Relaxed structures from a DFT study of a Si dangling bond (backed by two Si and one O) near the interface of SiO2 on Si0.75Ge0.25(001) strained to Si

They can include metastable forms and reference structures, such as a clean host or a free molecule. Learned potentials proposed many of the starting structures, and made any amorphous part.

A reaction's end (FGe20H5O69Si113), relaxed in r2SCAN:
208
Lattice="10.8886 0 0 0 10.8886 0 0.5327 0.1803 30.2467" pbc="T T T"
O 2.865 8.102 0.1
O 8.318 2.67 0.289
Si 1.378 1.478 0.401
Si 4.206 8.965 0.382
Si 4.386 4.107 0.634
Si 1.663 7.056 0.605
Si 9.174 9.098 0.745
Si 7.235 1.529 0.795
Si 7.555 7.3 0.759
Si 9.471 3.715 0.872
F 3.717 10.299 1.238
Si 2.804 5.389 1.873
Si 5.682 8.058 1.95
Si 8.371 5.473 2.004
Si 0.126 8.22 1.968
Si 5.658 2.77 2.062
Si 8.307 10.832 2.111
Si 2.391 0.51 2.244
Si 0.144 2.551 2.154
Si 4.191 6.756 3.273
Si 4.151 1.528 3.423
Si 1.468 4.087 3.351
Si 6.981 4.149 3.411
Si 9.704 6.833 3.387
Si 1.439 9.582 3.384
Si 6.825 9.561 3.389
Si 9.627 1.3 3.509
Si 2.875 8.196 4.656
Si 8.274 8.208 4.714
Ge 5.463 0.037 4.77
Si 8.301 2.757 4.777
Si 2.844 2.86 4.812
Ge 0.124 5.441 4.783
Ge 5.524 5.449 4.769
Ge 10.967 10.837 4.882
Ge 1.532 6.86 6.141
Ge 1.494 1.414 6.177
Ge 6.906 1.417 6.167
Si 4.182 4.137 6.233
Si 9.643 4.072 6.185
Ge 6.935 6.855 6.156
Si 4.143 9.518 6.153
Si 9.573 9.489 6.223
Si 8.289 5.44 7.533
Si 5.533 8.212 7.539
Si 10.989 8.169 7.545
Si 2.828 10.889 7.546
Si 10.992 2.745 7.577
Si 5.538 2.765 7.568
Si 2.852 5.497 7.59
Si 8.26 10.907 7.564
Si 4.169 1.394 8.888
Si 9.614 1.389 8.932
Si 1.496 4.089 8.912
Si 6.936 4.096 8.915
Si 9.639 6.801 8.893
Si 4.194 6.868 8.943
Si 1.459 9.533 8.903
Si 6.896 9.551 8.913
Si 8.281 8.175 10.23
Si 2.866 2.754 10.285
Si 8.284 2.763 10.312
Ge 10.986 5.417 10.291
Ge 5.559 5.454 10.306
Si 2.833 8.229 10.3
Ge 5.504 10.924 10.289
Ge 10.976 10.877 10.309
Ge 1.517 1.386 11.694
Ge 6.876 1.429 11.717
Si 4.205 4.081 11.708
Si 9.642 4.076 11.725
Ge 1.5 6.806 11.687
Ge 6.966 6.844 11.711
Si 9.581 9.484 11.658
Si 4.149 9.587 11.709
Si 10.922 8.114 13.02
Si 5.544 8.248 13.011
Si 8.209 10.835 12.999
Si 11.025 2.73 13.066
Si 2.897 5.445 13.081
Si 8.322 5.444 13.115
Si 5.524 2.795 13.175
Si 2.841 10.922 13.154
Si 9.592 1.297 14.266
Si 1.405 9.439 14.326
Si 1.543 4.069 14.422
Si 4.257 6.896 14.384
Si 6.869 9.537 14.442
Si 6.966 4.144 14.519
Si 9.638 6.809 14.515
Si 4.174 1.433 14.574
Si 10.887 10.762 15.598
Si 8.364 2.66 15.719
Si 2.792 8.168 15.709
Ge 11.079 5.418 15.837
Si 8.268 8.234 15.815
Ge 5.761 5.752 15.854
Ge 5.567 10.927 15.916
Si 3.021 2.99 15.952
O 1.075 0.906 16.285
Si 10.072 3.618 17
Si 4.199 4.617 17.095
Si 1.805 6.587 17.135
Si 3.945 9.62 17.102
Si 9.413 9.769 17.113
Si 7.286 1.168 17.165
Si 0.815 2.009 17.444
O 2.319 2.634 17.452
Ge 6.937 7.187 17.504
O 3.019 5.619 17.664
O 8.359 10.915 17.665
H 3.018 10.541 17.817
O 5.004 3.989 18.363
H 9.647 3.979 18.365
O 9.983 8.979 18.437
O 6.784 2.014 18.467
O 1.1 7.234 18.451
Si 5.335 8.569 18.608
O 0.343 1.189 18.758
Si 6.306 3.415 19.12
O 7.538 4.479 19.15
O 9.587 6.422 19.188
Si 10.623 7.682 19.182
Si 8.006 6.031 19.38
O 5.931 9.86 19.453
O 4.755 7.533 19.752
Si 10.926 1.227 20.34
O 5.833 3.126 20.622
O 9.329 1.156 20.661
O 11.025 8.14 20.68
O 0.653 2.604 20.888
O 4.649 0.794 21.02
O 7.748 6.329 20.969
Si 5.638 10.411 20.954
O 0.706 10.778 20.982
O 3.242 2.961 21.239
Si 4.562 7.669 21.36
Si 4.705 2.349 21.473
O 1.587 4.968 21.615
Si 10.936 9.445 21.632
O 7.042 10.89 21.567
O 3.038 7.265 21.71
Si 8.597 0.271 21.816
Si 1.766 3.348 21.785
O 4.933 9.197 21.775
O 9.36 9.734 21.9
O 5.515 6.666 22.184
Si 7.01 6.105 22.401
Si 2.337 6.065 22.537
O 6.984 4.546 22.863
O 5.194 2.534 23.008
O 0.801 9.159 23.023
O 8.747 1.057 23.211
O 1.498 2.837 23.292
O 3.479 5.233 23.33
O 7.691 6.961 23.595
O 1.36 6.679 23.658
Si 6.198 3.505 23.836
H 1.949 3.253 24.033
Si 0.672 8.04 24.18
O 10.026 7.701 24.445
Si 8.105 1.223 24.676
O 7.195 2.563 24.687
O 5.342 4.375 24.901
Si 3.925 5.14 24.872
Si 8.589 7.198 24.917
O 7.224 10.777 25.023
O 4.078 6.615 25.507
O 1.345 8.577 25.528
O 2.748 4.254 25.56
O 9.336 1.435 25.701
O 8.711 5.798 25.737
O 7.992 8.365 25.877
O 5.484 8.858 25.994
H 2.811 10.577 26.049
Si 6.944 9.579 26.091
O 0.759 2.705 26.365
Si 4.568 7.671 26.638
Si 2.141 9.421 26.654
Si 10.158 2.229 26.838
Si 2.035 3.574 26.844
O 9.345 3.593 27.195
Si 8.965 5.173 27.211
O 3.265 8.399 27.272
O 3.119 2.603 27.541
O 7.09 10.31 27.537
O 5.317 4.091 27.664
O 5.392 6.797 27.741
O 1.629 4.765 27.847
O 1.099 9.944 27.776
O 10.184 6.015 27.902
O 5.316 1.378 28.039
O 10.341 1.172 28.056
O 7.602 5.346 28.059
Si 4.546 2.785 28.27
Si 6.017 5.411 28.321
Si 6.222 0.185 28.664
Si 0.558 5.511 28.796
Si 11.033 10.778 28.786
O 5.286 9.896 29.308
O 9.928 9.759 29.416
O 1.351 6.715 29.536
H 7.743 7.266 29.581
O 7.179 0.881 29.754
O 4.367 3.134 29.842
O 10.855 4.452 29.847
O 5.739 5.366 29.927
O 0.975 0.392 30.069

A reaction's end (FGe20H5O69Si113), relaxed in r2SCAN:
208
Lattice="10.8886 0 0 0 10.8886 0 0.5327 0.1803 30.2467" pbc="T T T"
O 8.231 2.75 0.197
O 2.789 8.214 0.188
Si 1.476 1.365 0.342
Si 9.078 4.061 0.615
Si 4.397 4.15 0.632
Si 1.634 7.11 0.608
Si 7.347 7.521 0.735
Si 9.129 9.144 0.727
Si 3.865 9.382 0.675
Si 7.212 1.565 0.785
F 10.067 3.55 1.834
Si 2.833 5.433 1.862
Si 2.731 0.117 1.988
Si 8.116 5.674 1.958
Si 0.069 8.21 1.962
Si 5.53 8.294 1.982
Si 5.636 2.759 2.057
Si 8.342 10.889 2.102
Si 0.575 2.204 2.302
Si 4.224 1.362 3.349
Si 4.223 6.784 3.276
Si 9.697 6.771 3.337
Si 1.649 4.006 3.373
Si 6.975 4.135 3.39
Si 1.479 9.53 3.353
Si 6.904 9.569 3.421
Si 9.728 1.238 3.525
Si 8.377 2.753 4.729
Ge 0.162 5.351 4.707
Si 2.88 8.153 4.664
Si 8.329 8.164 4.71
Si 2.98 2.732 4.797
Ge 5.543 5.438 4.762
Ge 5.547 10.898 4.805
Ge 0.155 10.754 4.894
Ge 1.544 6.79 6.11
Ge 6.97 6.827 6.149
Si 4.177 9.483 6.143
Ge 1.552 1.367 6.17
Ge 6.987 1.411 6.154
Si 9.691 4.043 6.17
Si 4.255 4.069 6.222
Si 9.626 9.432 6.228
Si 8.335 5.414 7.52
Si 0.147 8.11 7.544
Si 5.563 8.177 7.532
Si 2.879 10.852 7.549
Si 0.15 2.705 7.557
Si 5.62 2.739 7.575
Si 2.882 5.429 7.554
Si 8.314 10.871 7.551
Si 4.226 1.364 8.877
Si 9.665 1.35 8.922
Si 1.533 4.045 8.903
Si 6.998 4.071 8.922
Si 4.223 6.815 8.916
Si 9.678 6.763 8.895
Si 1.508 9.486 8.893
Si 6.933 9.521 8.899
Si 8.317 8.145 10.221
Si 2.911 2.718 10.273
Si 8.337 2.727 10.311
Ge 5.597 5.422 10.294
Ge 11.025 5.376 10.287
Si 2.875 8.181 10.29
Ge 11.022 10.837 10.298
Ge 5.548 10.89 10.284
Si 9.617 9.455 11.648
Ge 1.559 1.351 11.684
Ge 6.914 1.4 11.712
Si 9.683 4.043 11.727
Si 4.241 4.052 11.698
Ge 1.534 6.772 11.684
Ge 6.997 6.817 11.702
Si 4.186 9.55 11.697
Si 10.954 8.086 13.012
Si 5.577 8.219 13.008
Si 8.246 10.806 12.993
Si 11.067 2.696 13.062
Si 2.932 5.412 13.077
Si 8.353 5.416 13.106
Si 2.877 10.888 13.146
Si 5.556 2.767 13.168
Si 9.626 1.27 14.259
Si 1.433 9.414 14.321
Si 1.577 4.039 14.422
Si 4.284 6.869 14.381
Si 6.899 9.513 14.436
Si 6.992 4.121 14.513
Si 9.663 6.786 14.508
Si 4.201 1.408 14.568
Si 10.913 10.734 15.596
Si 8.392 2.636 15.708
Si 2.817 8.142 15.706
Ge 11.108 5.397 15.824
Si 8.288 8.206 15.813
Ge 5.783 5.725 15.853
Ge 5.598 10.905 15.908
Si 3.043 2.957 15.962
O 1.089 0.875 16.303
Si 10.092 3.605 16.988
Si 4.22 4.59 17.096
Si 1.826 6.564 17.135
Si 3.967 9.605 17.089
Si 9.432 9.745 17.106
Si 7.313 1.15 17.159
Si 0.822 1.99 17.45
O 2.332 2.605 17.461
Ge 6.947 7.172 17.506
O 3.039 5.594 17.663
O 8.382 10.893 17.661
H 3.038 10.531 17.794
H 9.663 3.973 18.35
O 5.029 3.971 18.366
O 10.005 8.96 18.43
O 6.815 2.002 18.46
O 1.115 7.205 18.452
Si 5.344 8.563 18.608
O 11.201 1.19 18.763
Si 6.336 3.402 19.117
O 7.565 4.469 19.149
O 9.599 6.412 19.203
Si 10.642 7.666 19.182
Si 8.016 6.024 19.383
O 5.938 9.858 19.45
O 4.747 7.539 19.753
Si 10.923 1.236 20.351
O 5.87 3.116 20.622
O 9.335 1.189 20.725
O 11.044 8.135 20.677
O 0.683 2.608 20.873
Si 5.635 10.421 20.944
O 4.646 0.806 21.002
O 7.734 6.332 20.966
O 0.702 10.779 20.978
O 3.269 2.995 21.221
Si 4.547 7.687 21.36
Si 4.721 2.359 21.462
O 1.591 4.98 21.599
Si 10.929 9.444 21.621
O 7.034 10.904 21.565
O 3.02 7.293 21.713
Si 8.588 0.264 21.842
Si 1.788 3.362 21.769
O 4.92 9.215 21.768
O 9.347 9.723 21.867
O 5.502 6.688 22.186
Si 6.999 6.135 22.403
Si 2.312 6.089 22.53
O 6.97 4.584 22.888
O 5.202 2.54 22.999
O 0.773 9.175 23.027
O 8.715 0.977 23.278
O 1.525 2.843 23.273
O 3.459 5.276 23.334
O 1.299 6.687 23.63
O 7.687 7.02 23.575
Si 6.185 3.521 23.839
H 1.949 3.274 24.023
Si 0.651 8.057 24.183
O 10.005 7.758 24.506
Si 8.073 1.229 24.731
O 7.194 2.587 24.686
O 5.301 4.366 24.902
Si 3.894 5.148 24.875
Si 8.551 7.251 24.922
O 7.167 10.831 25.169
O 2.694 4.269 25.533
O 1.382 8.575 25.508
O 4.039 6.597 25.559
O 9.313 1.462 25.74
O 8.651 5.826 25.707
O 7.935 8.393 25.903
O 5.418 8.849 25.954
H 2.826 10.581 26.065
Si 6.859 9.581 26.164
O 0.757 2.701 26.382
Si 4.537 7.674 26.662
Si 2.137 9.428 26.654
Si 2.03 3.584 26.837
Si 10.15 2.256 26.861
O 9.361 3.646 27.191
Si 8.974 5.226 27.173
O 3.24 8.405 27.308
O 3.155 2.648 27.507
O 5.348 4.165 27.661
O 1.053 9.965 27.729
O 6.885 10.192 27.672
O 10.223 6.097 27.784
O 5.415 6.844 27.757
O 1.626 4.762 27.861
O 5.379 1.483 28.028
O 10.329 1.211 28.091
O 7.652 5.408 28.088
Si 4.567 2.86 28.255
Si 6.056 5.468 28.338
Si 0.557 5.593 28.729
Si 6.121 0.236 28.755
Si 11.011 10.78 28.775
O 9.897 9.762 29.387
O 1.366 6.753 29.505
H 7.616 7.408 29.555
O 5.051 10.216 29.562
O 7.209 0.884 29.756
O 4.344 3.218 29.82
O 10.731 4.572 29.766
O 5.808 5.383 29.947
O 0.962 0.338 30.07

A reaction's end (FGe20H5O69Si113), relaxed in r2SCAN:
208
Lattice="10.8886 0 0 0 10.8886 0 0.5327 0.1803 30.2467" pbc="T T T"
O 8.295 2.652 0.22
Si 3.883 9.059 0.469
Si 4.323 4.094 0.636
Si 1.657 6.97 0.59
Si 7.578 7.463 0.746
Si 1.385 1.296 0.79
Si 7.231 1.521 0.787
Si 9.423 3.721 0.781
Si 9.334 9.223 0.835
Si 2.396 10.404 1.668
Si 2.795 5.358 1.909
Si 8.396 5.541 1.92
Si 5.61 8.197 1.904
Si 5.741 2.852 2.04
Si 0.205 8.19 2.019
Si 0.039 2.592 2.141
Si 8.31 10.865 2.157
F 3.988 0.389 2.349
Si 1.48 4.017 3.338
Si 4.231 6.766 3.254
Si 7.076 4.203 3.379
Si 9.761 6.772 3.37
Si 6.86 9.535 3.416
Si 9.629 1.303 3.543
Si 4.486 1.563 3.515
Si 1.489 9.451 3.523
Si 2.863 2.724 4.728
Ge 5.568 5.439 4.738
Si 2.946 8.12 4.748
Si 8.328 8.156 4.692
Si 8.343 2.779 4.803
Ge 0.171 5.392 4.795
Ge 0.121 10.828 4.875
Ge 5.62 10.904 4.899
Ge 1.543 1.363 6.194
Si 4.224 4.053 6.151
Si 9.691 4.059 6.218
Ge 1.58 6.791 6.184
Ge 6.977 6.826 6.152
Si 4.206 9.495 6.196
Si 9.625 9.45 6.201
Ge 7.022 1.421 6.253
Si 8.324 5.423 7.546
Si 0.144 8.134 7.545
Si 0.154 2.711 7.587
Si 5.571 2.745 7.572
Si 2.914 5.404 7.574
Si 5.593 8.178 7.557
Si 2.872 10.852 7.574
Si 8.352 10.863 7.596
Si 4.21 1.371 8.898
Si 1.546 4.044 8.924
Si 6.968 4.076 8.922
Si 4.241 6.812 8.929
Si 9.675 6.782 8.902
Si 1.497 9.494 8.914
Si 6.95 9.523 8.927
Si 9.685 1.352 8.958
Si 8.323 8.15 10.249
Si 2.906 2.718 10.303
Si 8.322 2.732 10.308
Ge 5.599 5.428 10.32
Ge 11.029 5.39 10.286
Si 2.876 8.18 10.291
Ge 11.032 10.843 10.335
Ge 5.549 10.897 10.291
Ge 1.561 1.357 11.717
Ge 6.912 1.407 11.72
Si 4.239 4.057 11.716
Si 9.677 4.053 11.72
Ge 1.534 6.778 11.69
Ge 7 6.821 11.723
Si 9.617 9.462 11.672
Si 4.184 9.554 11.699
Si 10.953 8.086 13.023
Si 5.573 8.227 13.015
Si 8.24 10.814 13.004
Si 11.055 2.707 13.069
Si 2.927 5.418 13.086
Si 8.357 5.418 13.117
Si 5.558 2.773 13.179
Si 2.882 10.887 13.161
Si 9.616 1.282 14.268
Si 1.428 9.418 14.327
Si 1.566 4.05 14.428
Si 4.279 6.877 14.384
Si 6.893 9.522 14.445
Si 6.993 4.126 14.523
Si 9.663 6.79 14.519
Si 4.203 1.413 14.575
Si 10.91 10.745 15.597
Si 8.386 2.642 15.723
Si 2.805 8.142 15.706
Ge 11.102 5.402 15.84
Si 8.287 8.215 15.816
Ge 5.783 5.737 15.852
Ge 5.593 10.913 15.919
Si 3.041 2.967 15.956
O 1.091 0.892 16.287
Si 10.089 3.608 17.003
Si 4.219 4.601 17.088
Si 1.822 6.568 17.145
Si 3.949 9.611 17.078
Si 9.433 9.753 17.11
Si 7.309 1.154 17.173
Si 0.828 1.996 17.445
O 2.336 2.614 17.457
Ge 6.945 7.181 17.505
O 3.039 5.6 17.666
O 8.38 10.897 17.669
H 3.024 10.534 17.794
O 5.033 3.973 18.349
H 9.663 3.97 18.367
O 10.007 8.964 18.43
O 6.817 2.007 18.475
O 1.113 7.207 18.464
Si 5.323 8.563 18.587
O 0.333 1.18 18.752
Si 6.33 3.41 19.12
O 7.556 4.479 19.164
O 9.592 6.419 19.207
Si 10.638 7.671 19.189
Si 8.008 6.037 19.388
O 5.889 9.874 19.421
O 4.732 7.537 19.732
Si 10.903 1.239 20.332
O 5.837 3.127 20.616
O 9.305 1.173 20.654
O 11.034 8.146 20.683
O 0.63 2.623 20.863
Si 5.589 10.432 20.916
O 4.61 0.822 20.992
O 7.722 6.362 20.967
O 0.681 10.795 20.984
O 3.222 3.009 21.179
Si 4.518 7.692 21.336
Si 4.673 2.378 21.443
O 7.001 10.893 21.517
O 1.544 4.992 21.599
Si 10.908 9.458 21.623
O 2.992 7.29 21.679
O 4.873 9.226 21.738
Si 8.553 0.267 21.783
Si 1.748 3.373 21.751
O 9.323 9.732 21.851
O 5.477 6.705 22.171
Si 6.973 6.15 22.396
Si 2.291 6.097 22.516
O 6.943 4.59 22.851
O 5.133 2.579 22.985
O 0.748 9.192 23.03
O 8.659 1.022 23.195
O 1.509 2.839 23.254
O 3.444 5.275 23.303
O 1.317 6.712 23.639
O 7.638 7.017 23.592
Si 6.146 3.544 23.811
H 1.954 3.26 23.997
Si 0.625 8.066 24.18
O 9.981 7.721 24.45
O 7.139 2.592 24.649
Si 8.037 1.248 24.658
Si 3.876 5.164 24.848
O 5.299 4.413 24.883
Si 8.531 7.256 24.92
O 7.153 10.838 25.109
O 2.702 4.252 25.501
O 3.998 6.624 25.517
O 1.294 8.601 25.531
O 9.305 1.503 25.615
O 8.625 5.858 25.743
O 7.959 8.431 25.887
O 5.436 8.842 25.938
H 2.851 10.569 25.886
Si 6.865 9.602 26.128
O 0.697 2.76 26.34
Si 4.516 7.686 26.629
Si 2.149 9.486 26.582
Si 10.085 2.292 26.776
Si 1.99 3.608 26.801
O 9.253 3.637 27.139
Si 8.886 5.214 27.203
O 3.234 8.458 27.251
O 3.065 2.637 27.509
O 6.906 10.242 27.625
O 5.253 4.131 27.662
O 5.341 6.827 27.738
O 1.16 10.122 27.692
O 1.607 4.831 27.779
O 10.12 6.022 27.906
O 10.212 1.211 27.971
O 5.288 1.444 28.053
O 7.543 5.385 28.078
Si 4.478 2.827 28.258
Si 5.955 5.444 28.331
Si 6.091 0.207 28.735
Si 11.214 0.173 28.711
Si 0.508 5.491 28.758
O 1.357 1.121 29.528
O 5.046 10.082 29.459
O 1.24 6.665 29.585
H 7.803 7.393 29.562
O 10.338 10.073 29.647
O 10.86 4.335 29.742
O 7.128 0.856 29.787
O 4.227 3.163 29.829
O 5.685 5.353 29.934
O 3.47 7.99 30.209

A reaction's end (FGe20H5O69Si113), relaxed in HSE06:
208
Lattice="10.8886 0 0 0 10.8886 0 0.5327 0.1803 30.2467" pbc="T T T"
O 2.879 8.085 0.121
O 8.317 2.672 0.322
Si 1.392 1.484 0.409
Si 4.207 8.96 0.409
Si 4.394 4.109 0.643
Si 1.674 7.045 0.624
Si 7.237 1.527 0.811
Si 7.572 7.3 0.787
Si 9.19 9.101 0.765
Si 9.475 3.709 0.898
F 3.696 10.267 1.291
Si 2.816 5.387 1.89
Si 8.378 5.47 2.027
Si 5.693 8.052 1.967
Si 0.135 8.214 1.983
Si 5.657 2.766 2.073
Si 8.309 10.829 2.124
Si 0.149 2.538 2.168
Si 2.382 0.502 2.258
Si 4.197 6.756 3.287
Si 4.147 1.526 3.431
Si 1.473 4.079 3.358
Si 6.98 4.146 3.421
Si 9.709 6.833 3.4
Si 1.435 9.577 3.405
Si 6.83 9.556 3.4
Si 9.626 1.297 3.522
Si 2.879 8.195 4.665
Si 8.279 8.207 4.721
Ge 5.462 0.035 4.774
Si 8.301 2.757 4.783
Si 2.846 2.858 4.82
Ge 0.13 5.436 4.788
Ge 5.525 5.446 4.779
Ge 10.961 10.832 4.895
Ge 1.535 6.857 6.146
Ge 1.495 1.411 6.181
Ge 6.906 1.414 6.17
Si 4.182 4.134 6.24
Si 9.644 4.068 6.188
Ge 6.938 6.852 6.161
Si 4.144 9.516 6.16
Si 9.569 9.485 6.233
Si 8.293 5.436 7.533
Si 5.534 8.21 7.541
Si 10.989 8.166 7.546
Si 2.829 10.886 7.547
Si 10.991 2.744 7.579
Si 5.539 2.763 7.569
Si 2.854 5.495 7.594
Si 8.258 10.904 7.568
Si 4.169 1.392 8.884
Si 9.613 1.388 8.929
Si 1.496 4.086 8.91
Si 6.939 4.093 8.912
Si 9.639 6.798 8.89
Si 4.194 6.868 8.942
Si 1.46 9.528 8.899
Si 6.896 9.549 8.913
Si 8.282 8.172 10.223
Si 2.867 2.752 10.277
Si 8.283 2.76 10.307
Ge 10.986 5.416 10.286
Ge 5.56 5.451 10.298
Si 2.832 8.228 10.295
Ge 5.504 10.922 10.285
Ge 10.975 10.875 10.3
Si 9.58 9.481 11.648
Ge 1.518 1.382 11.684
Ge 6.875 1.428 11.714
Si 4.204 4.078 11.697
Si 9.639 4.075 11.715
Ge 1.5 6.805 11.683
Ge 6.965 6.842 11.702
Si 4.144 9.586 11.7
Si 11.022 2.728 13.049
Si 10.919 8.117 13.011
Si 5.538 8.246 12.996
Si 8.209 10.828 12.988
Si 2.899 5.441 13.069
Si 8.319 5.441 13.101
Si 2.839 10.919 13.145
Si 5.518 2.794 13.166
Si 9.594 1.295 14.246
Si 1.404 9.441 14.319
Si 1.54 4.065 14.4
Si 4.254 6.894 14.369
Si 6.861 9.533 14.424
Si 6.96 4.144 14.501
Si 9.629 6.811 14.496
Si 4.167 1.43 14.562
Si 10.88 10.762 15.583
Si 8.359 2.656 15.687
Si 2.792 8.165 15.696
Ge 11.076 5.418 15.802
Ge 5.758 5.753 15.838
Si 8.25 8.225 15.795
Si 3.007 2.986 15.935
Ge 5.561 10.921 15.898
O 1.055 0.891 16.299
Si 10.062 3.622 16.962
Si 7.283 1.169 17.137
Si 4.19 4.612 17.071
Si 1.799 6.579 17.11
Si 3.945 9.613 17.093
Si 9.396 9.762 17.079
Si 0.799 2.017 17.433
O 2.302 2.635 17.429
Ge 6.927 7.184 17.497
O 3.011 5.614 17.637
O 8.353 10.914 17.63
H 3.016 10.535 17.797
O 5.003 3.986 18.333
H 9.625 3.997 18.318
O 6.783 2.023 18.431
O 1.083 7.224 18.419
O 9.972 8.965 18.391
Si 5.33 8.569 18.61
O 11.208 1.238 18.764
Si 6.3 3.414 19.095
O 7.529 4.478 19.135
O 9.578 6.425 19.181
Si 10.614 7.682 19.151
Si 8.001 6.025 19.373
O 5.92 9.863 19.449
O 4.764 7.539 19.763
Si 10.916 1.254 20.345
O 5.819 3.12 20.592
O 11.027 8.16 20.636
O 9.324 1.187 20.683
O 0.652 2.619 20.907
Si 5.632 10.42 20.945
O 4.639 0.797 21.007
O 7.745 6.311 20.962
O 0.693 10.794 20.961
O 3.239 2.966 21.238
Si 4.576 7.68 21.369
Si 4.7 2.35 21.455
O 1.595 4.974 21.634
Si 10.923 9.455 21.595
O 7.035 10.905 21.552
O 3.057 7.264 21.718
Si 8.589 0.273 21.81
Si 1.771 3.355 21.796
O 4.931 9.212 21.774
O 9.346 9.734 21.85
O 5.543 6.702 22.203
Si 7.028 6.11 22.403
Si 2.344 6.077 22.548
O 6.969 4.556 22.869
O 5.2 2.532 22.984
O 0.774 9.168 22.99
O 8.744 1.011 23.228
O 1.515 2.837 23.3
O 3.477 5.249 23.351
O 1.359 6.706 23.65
O 7.75 6.947 23.585
Si 6.19 3.498 23.825
H 1.951 3.26 24.043
Si 0.682 8.073 24.167
O 10.05 7.733 24.497
Si 8.099 1.217 24.683
O 7.195 2.556 24.662
O 5.323 4.34 24.902
Si 3.923 5.13 24.887
Si 8.611 7.208 24.927
O 7.211 10.786 25.057
O 4.096 6.594 25.533
O 1.396 8.643 25.477
O 2.736 4.256 25.572
O 9.328 1.449 25.704
O 8.736 5.816 25.756
O 7.98 8.37 25.868
O 5.479 8.849 26.01
Si 6.934 9.578 26.108
H 2.851 10.611 26.108
O 0.762 2.698 26.382
Si 4.567 7.662 26.655
Si 2.157 9.44 26.655
Si 10.157 2.229 26.842
Si 2.035 3.57 26.857
O 9.352 3.597 27.199
Si 8.975 5.177 27.224
O 3.257 8.391 27.269
O 3.13 2.611 27.548
O 7.068 10.294 27.561
O 5.331 4.091 27.678
O 5.388 6.796 27.764
O 1.084 9.934 27.76
O 1.623 4.751 27.866
O 10.19 6.006 27.931
O 10.336 1.162 28.051
O 5.32 1.384 28.06
O 7.606 5.356 28.058
Si 4.553 2.792 28.282
Si 6.024 5.412 28.334
Si 6.22 0.189 28.687
Si 0.563 5.498 28.821
Si 11.042 10.777 28.784
O 9.948 9.765 29.442
O 5.281 9.919 29.353
O 1.364 6.693 29.562
H 7.764 7.259 29.611
O 7.186 0.889 29.764
O 4.367 3.147 29.849
O 10.858 4.449 29.876
O 5.754 5.36 29.939
O 1.007 0.404 30.041
